Calculations on trigonal C2 Mg3 Ni9 P1 (space group P3̄m1, No. 164) with r2SCAN yield a main component Vzz of the EFG tensor at C of -0.10 ×10²¹ V/m², a C quadrupolar asymmetry parameter ηQ of 0.00, a main component Vzz of the EFG tensor at P of -5.08 ×10²¹ V/m² and a P quadrupolar asymmetry parameter ηQ of 0.00.

Calculations on La6AuZn2 (space group Fmmm) with r2SCAN yield a main component Vzz of the EFG tensor at Zn of -1.89 ×10²¹ V/m², a Zn quadrupolar asymmetry parameter ηQ of 0.17, a size of the Zn NMR quadrupolar coupling CQ of 5.59 MHz and a highest Zn NQR frequency of 1.67 MHz.

With r2SCAN, we obtain for monoclinic In1 Pd5 (space group C2/m, No. 12) a main component Vzz of the EFG tensor at In of 0.92 ×10²¹ V/m², an In quadrupolar asymmetry parameter ηQ of 0.46, a size of the In NMR quadrupolar coupling CQ of 17.2 MHz and a highest In NQR frequency of 2.82 MHz.

Calculations on orthorhombic Ag3 Au2 Cu2 (space group Cmmm, No. 65) with r2SCAN yield a main component Vzz of the EFG tensor at Cu of 1.68 ×10²¹ V/m², a Cu quadrupolar asymmetry parameter ηQ of 0.14, a size of the Cu NMR quadrupolar coupling CQ of 8.93 MHz and a highest Cu NQR frequency of 4.48 MHz.

Calculations on hexagonal Au6 In1 Pd1 (space group P6̄m2, No. 187) with r2SCAN yield a main component Vzz of the EFG tensor at In of 0.97 ×10²¹ V/m², an In quadrupolar asymmetry parameter ηQ of 0.00, a size of the In NMR quadrupolar coupling CQ of 18.0 MHz and a highest In NQR frequency of 3.01 MHz.

With r2SCAN, we obtain for monoclinic Co2 Ge1 P1 (space group P2₁/c, No. 14) a main component Vzz of the EFG tensor at Ge of 8.27 ×10²¹ V/m², a Ge quadrupolar asymmetry parameter ηQ of 0.88, a size of the Ge NMR quadrupolar coupling CQ of 39.2 MHz, a highest Ge NQR frequency of 6.11 MHz, a main component Vzz of the EFG tensor at P of -4.38 ×10²¹ V/m² and a P quadrupolar asymmetry parameter ηQ of 0.10.

With r2SCAN, we obtain for orthorhombic Co3 Pd1 Rh1 (space group Cmcm, No. 63) a main component Vzz of the EFG tensor at Rh of 1.97 ×10²¹ V/m², a Rh quadrupolar asymmetry parameter ηQ of 0.73, a main component Vzz of the EFG tensor at Pd of -2.76 ×10²¹ V/m², a Pd quadrupolar asymmetry parameter ηQ of 0.46, a size of the Pd NMR quadrupolar coupling CQ of 44.1 MHz and a highest Pd NQR frequency of 12.7 MHz.

Calculations on C15 LuFe2 (space group Fd-3m) with r2SCAN yield a main component Vzz of the EFG tensor at Lu of 0.00 ×10²¹ V/m², a main component Vzz of the EFG tensor at Fe of -4.97 ×10²¹ V/m² and a Fe quadrupolar asymmetry parameter ηQ of 0.00.

Calculations on triclinic C₁₃H₁₀N₄O (space group P1̄, No. 2) with r2SCAN+rVV10 yield a main component Vzz of the EFG tensor at O of -17.5 ×10²¹ V/m², an O quadrupolar asymmetry parameter ηQ of 0.20, a size of the O NMR quadrupolar coupling CQ of 10.9 MHz and a highest O NQR frequency of 3.23 MHz.

Calculations on monoclinic C1 Pt2 Sc6 (space group P2₁/c, No. 14) with r2SCAN yield a main component Vzz of the EFG tensor at C of 0.23 ×10²¹ V/m² and a C quadrupolar asymmetry parameter ηQ of 0.88.

Calculations on rhombohedral Ga4 Ni2 Ru1 Y1 (space group R3̄m, No. 166) with r2SCAN yield a main component Vzz of the EFG tensor at Ru of -2.22 ×10²¹ V/m², a Ru quadrupolar asymmetry parameter ηQ of 0.00, a size of the Ru NMR quadrupolar coupling CQ of 24.7 MHz and a highest Ru NQR frequency of 7.41 MHz.

With r2SCAN, we obtain for monoclinic As1 H1 Na2 O4 (space group P2₁, No. 4) a main component Vzz of the EFG tensor at H of 1.89 ×10²¹ V/m², a H quadrupolar asymmetry parameter ηQ of 0.22, a size of the H NMR quadrupolar coupling CQ of 0.131 MHz, a highest H NQR frequency of 0.105 MHz, a main component Vzz of the EFG tensor at As of 11.3 ×10²¹ V/m² and an As quadrupolar asymmetry parameter ηQ of 0.48.

Calculations on tetragonal Cr5 Ga2 V1 (space group P4̄m2, No. 115) with r2SCAN yield a main component Vzz of the EFG tensor at V of 2.58 ×10²¹ V/m², a V quadrupolar asymmetry parameter ηQ of 0.00, a size of the V NMR quadrupolar coupling CQ of 3.24 MHz, a highest V NQR frequency of 0.695 MHz, a main component Vzz of the EFG tensor at Ga of -0.32 ×10²¹ V/m² and a Ga quadrupolar asymmetry parameter ηQ of 0.85.

Calculations on orthorhombic Mg5 Pd6 Zn1 (space group Immm, No. 71) with r2SCAN yield a main component Vzz of the EFG tensor at Zn of -0.49 ×10²¹ V/m², a Zn quadrupolar asymmetry parameter ηQ of 0.51, a size of the Zn NMR quadrupolar coupling CQ of 1.43 MHz and a highest Zn NQR frequency of 0.411 MHz.

Calculations on orthorhombic Al1 Pd1 Pt2 Zn2 Zr3 (space group Amm2, No. 38) with r2SCAN yield a main component Vzz of the EFG tensor at Pd of 5.10 ×10²¹ V/m², a Pd quadrupolar asymmetry parameter ηQ of 0.79, a size of the Pd NMR quadrupolar coupling CQ of 81.4 MHz, a highest Pd NQR frequency of 22.3 MHz, a main component Vzz of the EFG tensor at Zn of 1.80 ×10²¹ V/m² and a Zn quadrupolar asymmetry parameter ηQ of 0.82.

With r2SCAN, we obtain for La2PdRhO6 (space group C2/m) a main component Vzz of the EFG tensor at La of -14.8 ×10²¹ V/m², a La quadrupolar asymmetry parameter ηQ of 0.99, a size of the La NMR quadrupolar coupling CQ of 73.5 MHz, a highest La NQR frequency of 14.1 MHz, a main component Vzz of the EFG tensor at Rh of -16.2 ×10²¹ V/m² and a Rh quadrupolar asymmetry parameter ηQ of 0.14.

With r2SCAN, we obtain for rhombohedral F12 K2 Rh3 Tl1 (space group R3̄m, No. 166) a main component Vzz of the EFG tensor at K of -1.69 ×10²¹ V/m², a K quadrupolar asymmetry parameter ηQ of 0.00, a size of the K NMR quadrupolar coupling CQ of 2.46 MHz, a highest K NQR frequency of 1.23 MHz, a main component Vzz of the EFG tensor at Tl of 9.30 ×10²¹ V/m² and a Tl quadrupolar asymmetry parameter ηQ of 0.00.

Calculations on tetragonal Cd1 Se2 Zn1 (space group P4̄m2, No. 115) with r2SCAN+rVV10 yield a main component Vzz of the EFG tensor at Cd of -3.33 ×10²¹ V/m², a Cd quadrupolar asymmetry parameter ηQ of 0.00, a main component Vzz of the EFG tensor at Zn of 1.23 ×10²¹ V/m², a Zn quadrupolar asymmetry parameter ηQ of 0.00, a size of the Zn NMR quadrupolar coupling CQ of 3.64 MHz and a highest Zn NQR frequency of 1.09 MHz.

With r2SCAN, we obtain for CaCu2Ga5 (space group Immm) a main component Vzz of the EFG tensor at Ca of 1.45 ×10²¹ V/m², a Ca quadrupolar asymmetry parameter ηQ of 0.32, a size of the Ca NMR quadrupolar coupling CQ of 1.43 MHz, a highest Ca NQR frequency of 0.303 MHz, a main component Vzz of the EFG tensor at Cu of 1.36 ×10²¹ V/m² and a Cu quadrupolar asymmetry parameter ηQ of 0.50.

Calculations on hexagonal Cu1 Ga1 Mg3 Rh1 Y3 (space group P6̄, No. 174) with r2SCAN yield a main component Vzz of the EFG tensor at Y of 4.07 ×10²¹ V/m², an Y quadrupolar asymmetry parameter ηQ of 0.20, a main component Vzz of the EFG tensor at Mg of 0.13 ×10²¹ V/m², a Mg quadrupolar asymmetry parameter ηQ of 0.75, a size of the Mg NMR quadrupolar coupling CQ of 0.649 MHz and a highest Mg NQR frequency of 0.179 MHz.

Calculations on chloraluminite (AlCl₃·6H₂O) with r2SCAN+rVV10 yield a main component Vzz of the EFG tensor at Al of 0.102 ×10²¹ V/m², an Al quadrupolar asymmetry parameter ηQ of 0.00, a size of the Al NMR quadrupolar coupling CQ of 0.361 MHz, a highest Al NQR frequency of 0.108 MHz, a main component Vzz of the EFG tensor at O of -14.7 ×10²¹ V/m² and an O quadrupolar asymmetry parameter ηQ of 0.51.

Calculations on FeTiO4 (space group I-4m2) with r2SCAN+U yield a main component Vzz of the EFG tensor at Fe of 1.79 ×10²¹ V/m², a Fe quadrupolar asymmetry parameter ηQ of 0.81, a main component Vzz of the EFG tensor at Ti of 1.01 ×10²¹ V/m², a Ti quadrupolar asymmetry parameter ηQ of 0.92, a size of the Ti NMR quadrupolar coupling CQ of 6.02 MHz and a highest Ti NQR frequency of 1.17 MHz.

Calculations on MnCo4In (space group F-43m) with r2SCAN yield a main component Vzz of the EFG tensor at Mn of 0.00 ×10²¹ V/m², a main component Vzz of the EFG tensor at Co of -3.67 ×10²¹ V/m², a Co quadrupolar asymmetry parameter ηQ of 0.00, a size of the Co NMR quadrupolar coupling CQ of 37.2 MHz, a highest Co NQR frequency of 7.98 MHz and a main component Vzz of the EFG tensor at In of 0.00 ×10²¹ V/m².

Calculations on monoclinic Ca4 I5 Sb1 (space group C2/m, No. 12) with r2SCAN+rVV10 yield a main component Vzz of the EFG tensor at Sb of 1.62 ×10²¹ V/m², a Sb quadrupolar asymmetry parameter ηQ of 0.90, a size of the Sb NMR quadrupolar coupling CQ of 21.2 MHz and a highest Sb NQR frequency of 5.71 MHz.